Calculated properties

Calculations on a free-standing 1.06 nm thick (01-12) film of Pt2Al3 [P-3m1] (15 atomic layers) with r2SCAN yield a geometry-optimised interlayer separation (layers 1 and 2 from the top) of 0.004 Å, a geometry-optimised interlayer separation (layers 2 and 3 from the top) of 0.326 Å and a geometry-optimised interlayer separation (layers 3 and 4 from the top) of 1.733 Å.